DFT results

- SnGe3Se4, sheet, -0.8% biaxial strain in its plane: GGA-PBE electron effective mass m* 0.19 m_0
- CoIn3 in P63/mmc: WC (remark: doubtful) density of states within about 0.2 eV of the Fermi energy 0.760 states/eV per atom
- AlTaO4 in P2/c: HSE06@PBE theoretical smallest valence-to-conduction band gap at the same k-point 5.768 eV
- HgCr2S4 in Fd-3m, -3% uniaxial strain along [001]: r²SCAN+rVV10 net magnetization 0.9 μ_B/atom [measured: unstrained HgCr2S4 (spinel, Fd-3m): saturation moment per atom = 0.764 μB]
- hexagonal Ta2Al3C4 in P63/mmc, #194, (11-20) plane strained biaxially by +2%: r²SCAN V/N 11 A^3/atom
- hexagonal InNbS4 in P-6m2, #187, (0001) plane strained biaxially by +1.6%: PBE+D3(BJ) V/N 20 A^3/atom
- CdHg2Te3 in C2, +3% uniaxial strain along [100]: MACE-MPA-0 (machine-learned potential) V/N 34 A^3/atom
- cobalt chloride, 2D slab, uniaxially strained by +1.5% along a shortest lattice vector: r²SCAN electron affinity 5.4 eV
- Hf2SSe3, sheet: r²SCAN (remark: doubtful) electron effective mass m* 0.39 m_0
- orthorhombic Sn2PbSi in Pmm2, #25: optB88-vdW formation energy per atom 0.2 eV/atom
- trigonal NbMo2N3 in P-3m1, #164: GGA-PBEsol V/N 10 A^3/atom
- Tl2SbBi in P4/mmm, +2% uniaxial strain along [001], other dimensions held: GGA-PBEsol density of states within about 0.2 eV of the Fermi energy 0.521 states/eV per atom, average v_F 6.428 10⁵ m/s, strain energy 2.110 meV/atom, uniaxial stress (tension positive) 0.978 GPa